Simulation summary

1. Sr3BaLi4P4 (space group C2/m): DFT (LDA) isotropic aggregate V_P 5.379 km s⁻¹, transverse wave speed c_T in a polycrystalline solid 3.309 km s⁻¹, Debye temperature from elastic constants 389.5 K
2. InIr7 (space group Fm-3m): DFT (PBEsol) isotropic aggregate V_P 5.259 km s⁻¹, transverse wave speed c_T in a polycrystalline solid 2.946 km s⁻¹, Debye temperature from elastic constants 399.7 K
3. GaCoPdTi (space group F-43m): HSE12s (remark: doubtful: the cell is unstable against strain in DFT) isotropic aggregate V_P 5.568 km s⁻¹, transverse wave speed c_T in a polycrystalline solid 2.969 km s⁻¹, Debye temperature from elastic constants 408.7 K
4. ErNbAl4 (space group F-43m): MACE-MPA-0 (machine-learned potential) isotropic aggregate V_P 6.384 km s⁻¹, transverse wave speed c_T in a polycrystalline solid 3.763 km s⁻¹, Debye temperature from elastic constants 475.8 K
5. CdMgSeS (space group I41md): DFT (PBEsol) isotropic aggregate V_P 4.978 km s⁻¹, transverse wave speed c_T in a polycrystalline solid 2.785 km s⁻¹, Debye temperature from elastic constants 339.9 K
6. Zn3Pt2Y (space group Imm2): DFT (PBEsol) isotropic aggregate V_P 4.326 km s⁻¹, transverse wave speed c_T in a polycrystalline solid 2.169 km s⁻¹, Debye temperature from elastic constants 285.1 K
7. LaAl2Ca (space group Fm-3m): PET-OMAD-S (machine-learned potential) isotropic aggregate V_P 4.630 km s⁻¹, transverse wave speed c_T in a polycrystalline solid 2.610 km s⁻¹, Debye temperature from elastic constants 295.0 K
8. CuIrLa (space group Imma): DFT (PBEsol) isotropic aggregate V_P 4.010 km s⁻¹, transverse wave speed c_T in a polycrystalline solid 1.888 km s⁻¹, Debye temperature from elastic constants 242.3 K
9. InGa3As3N (space group Pm): PET-OMAD-S (machine-learned potential) isotropic aggregate V_P 4.766 km s⁻¹, transverse wave speed c_T in a polycrystalline solid 2.669 km s⁻¹, Debye temperature from elastic constants 322.6 K
10. WNbTa4 (space group Amm2): DFT (PBEsol) isotropic aggregate V_P 4.369 km s⁻¹, transverse wave speed c_T in a polycrystalline solid 2.033 km s⁻¹, Debye temperature from elastic constants 263.8 K
11. CuNiScLa (space group Amm2): DFT (PBEsol) isotropic aggregate V_P 3.881 km s⁻¹, transverse wave speed c_T in a polycrystalline solid 1.919 km s⁻¹, Debye temperature from elastic constants 237.5 K
12. GaAlIn2Se6 (space group P1): DFT (PBEsol) isotropic aggregate V_P 3.165 km s⁻¹, transverse wave speed c_T in a polycrystalline solid 1.793 km s⁻¹, Debye temperature from elastic constants 199.1 K